Simulation summary

rigid-ion Morse (force field) gives MgZn5O6 (P3m1) (+1% biaxial strain in the (0001) plane) an energy relative to the unstrained cell of 1.217 meV/atom and a mean in-plane stress, positive in tension of 1.617 GPa.